## reaction Rh(cod)(Cp)* → Rh(Cp)* + cod* on Rh(111) precovered with 10.2 H per nm², 1.57 nm² cell, cod: 1,5-cyclooctadiene
RPBE//rev-vdW-DF2 results
remark: any barrier to entering the layer is left out; DFT didn't follow the whole path
transition-state level on the energy profile, with the gas-phase reactant as zero: 2.40 eV

## elementary step (CH3)2NNH2* → N(CH3)2* + NH2* on the Mo(110) surface precovered by acetylacetonate (2.3 per nm²), 1.75 nm² cell, acac: acetylacetonate
optB88-vdW//rev-vdW-DF2 results
remark: the same calculation in rev-vdW-DF2 missed its lab check on clean surfaces' barriers; the layer has a lower arrangement that the search missed; any barrier to entering the layer is left out
transition-state level on the energy profile, with the gas-phase reactant as zero: -0.77 eV